{"compound": "Y2RuIrGa4", "space_group": "Amm2", "method": "r2SCAN", "main component V_zz of the EFG tensor at Ir [×10²¹ V/m²]": 14.8, "Ir quadrupolar asymmetry parameter η_Q": 0.97}
{"compound": "IrI3", "space_group": "R-3", "method": "r²SCAN+rVV10", "main component V_zz of the EFG tensor at Ir [×10²¹ V/m²]": 3.90, "Ir quadrupolar asymmetry parameter η_Q": 0.00, "Ir quadrupolar coupling constant C_Q (absolute value) [MHz]": 76.9, "highest nuclear quadrupole resonance frequency of iridium [MHz]": 38.4}
{"compound": "CaAu2Zn6", "space_group": "P4/mmm", "method": "r2SCAN", "main component V_zz of the EFG tensor at Au [×10²¹ V/m²]": -17.8, "Au quadrupolar asymmetry parameter η_Q": 0.00}
{"compound": "Y4SbP2", "space_group": "Cmcm", "method": "r²SCAN+rVV10", "main component V_zz of the EFG tensor at P [×10²¹ V/m²]": -0.96, "P quadrupolar asymmetry parameter η_Q": 0.18}
{"compound": "Nb7Ir6", "space_group": "R-3m", "method": "r2SCAN", "main component V_zz of the EFG tensor at Ir [×10²¹ V/m²]": -17.7, "Ir quadrupolar asymmetry parameter η_Q": 0.53, "Ir quadrupolar coupling constant C_Q (absolute value) [MHz]": 348, "highest nuclear quadrupole resonance frequency of iridium [MHz]": 182}
{"compound": "IrPtB", "space_group": "P21/m", "method": "r2SCAN", "main component V_zz of the EFG tensor at B [×10²¹ V/m²]": -0.40, "B quadrupolar coupling constant C_Q (absolute value) [MHz]": 0.397, "highest nuclear quadrupole resonance frequency of boron [MHz]": 0.199}
{"compound": "V2MoPt", "space_group": "P4/mmm", "method": "r2SCAN", "main component V_zz of the EFG tensor at Pt [×10²¹ V/m²]": 18.7, "Pt quadrupolar asymmetry parameter η_Q": 0.00}
{"compound": "La5IrAg2", "space_group": "Pbam", "method": "r2SCAN", "main component V_zz of the EFG tensor at Ir [×10²¹ V/m²]": 47.5, "Ir quadrupolar asymmetry parameter η_Q": 0.01, "Ir quadrupolar coupling constant C_Q (absolute value) [MHz]": 938, "highest nuclear quadrupole resonance frequency of iridium [MHz]": 469}
{"compound": "ordered Ba0.25Ca0.75Au", "space_group": "P4/mmm", "method": "r2SCAN", "main component V_zz of the EFG tensor at Au [×10²¹ V/m²]": 7.54, "Au quadrupolar asymmetry parameter η_Q": 0.48}
{"compound": "IrSbS", "space_group": "Pca21", "method": "r2SCAN", "main component V_zz of the EFG tensor at Ir [×10²¹ V/m²]": -6.85, "Ir quadrupolar asymmetry parameter η_Q": 0.51, "Ir quadrupolar coupling constant C_Q (absolute value) [MHz]": 135, "highest nuclear quadrupole resonance frequency of iridium [MHz]": 70.4}
{"compound": "VWRuPt", "space_group": "Pmmm", "method": "r2SCAN", "main component V_zz of the EFG tensor at Ru [×10²¹ V/m²]": 1.26, "Ru quadrupolar asymmetry parameter η_Q": 0.66, "Ru quadrupolar coupling constant C_Q (absolute value) [MHz]": 14.0, "highest nuclear quadrupole resonance frequency of ruthenium [MHz]": 3.92, "main component V_zz of the EFG tensor at Pt [×10²¹ V/m²]": -4.84, "Pt quadrupolar asymmetry parameter η_Q": 0.11}
{"compound": "MgPd5Pt2", "space_group": "Pbam", "method": "r2SCAN", "main component V_zz of the EFG tensor at Pt [×10²¹ V/m²]": -1.26, "Pt quadrupolar asymmetry parameter η_Q": 0.70}
{"compound": "Au2GeSb", "space_group": "Pmmn", "method": "r2SCAN", "main component V_zz of the EFG tensor at Au [×10²¹ V/m²]": -7.89, "Au quadrupolar asymmetry parameter η_Q": 0.49, "Au quadrupolar coupling constant C_Q (absolute value) [MHz]": 104, "highest nuclear quadrupole resonance frequency of gold [MHz]": 54.2}
{"compound": "Ba2Hg(BO3)2", "space_group": "C2/m", "method": "r2SCAN", "main component V_zz of the EFG tensor at Hg [×10²¹ V/m²]": 47.3, "Hg quadrupolar asymmetry parameter η_Q": 0.25}
{"compound": "Y3Pt2AuZn3", "space_group": "P-62m", "method": "r2SCAN", "main component V_zz of the EFG tensor at Pt [×10²¹ V/m²]": 29.1, "Pt quadrupolar asymmetry parameter η_Q": 0.00, "main component V_zz of the EFG tensor at Au [×10²¹ V/m²]": 5.93, "Au quadrupolar asymmetry parameter η_Q": 0.00}
{"compound": "Ba2CaZn2", "space_group": "P4/mbm", "method": "r2SCAN", "main component V_zz of the EFG tensor at Ba [×10²¹ V/m²]": -1.13, "Ba quadrupolar asymmetry parameter η_Q": 0.77, "Ba quadrupolar coupling constant C_Q (absolute value) [MHz]": 6.44, "highest nuclear quadrupole resonance frequency of barium [MHz]": 3.53, "main component V_zz of the EFG tensor at Ca [×10²¹ V/m²]": 1.75, "Ca quadrupolar asymmetry parameter η_Q": 0.00}